First-principles data

crystal & symmetry & system & functional & remark & result \\
\hline
Ti2Zn3Rh3 & R-3m & 1 + 1 superlattice & OFR2 & - & electronic DOS in a window of about ±0.4 eV centered on the Fermi energy 0.850 states/eV per atom \\
Au₂MnRhS₄ & P2/c, monoclinic & 2 + 2 superlattice & HSE06 & doubtful: the cell isn't fully relaxed & electronic DOS in a window of about ±0.4 eV centered on the Fermi energy 0.112 states/eV per atom; near-E_F spin polarization 99.07 %; largest local magnetic moment (spin contribution) 3.838 μB \\